r2SCAN run on SnRhS (P21/c), self-trapped hole polaron (remark: no self-trapped carrier was found) finished: EST = 0.00 eV
r2SCAN run on Gd3Y13O24 (C2) finished: hull distance = 1 meV per atom, cohesive energy = 7.19 eV/atom, crystallographic density Dx = 5.54 g/cc